Computed values

Task: estimate the r²SCAN+rVV10 result for the reaction Si-O + NH3 → Si-NH2 + H-O of one molecule with one Si-O bond in TiSi2O6 glass (at one 1.61 Å bond picked for a low product, with the attacked Si bonded to 4 O, and the leaving O to 1 Si and 1 Ti at an angle of 159° to the bond, with the molecule beside it, before it reacts) (remark: a learned potential made the glass; other bonds change too).
Answer: Si–O distance (attacked atom to leaving atom) 1.82 Å, distance of the molecule's nitrogen atom from the attacked silicon atom 1.88 Å, N(molecule)–H(transferred) distance 1.03 Å and leaving O–transferred H separation 2.67 Å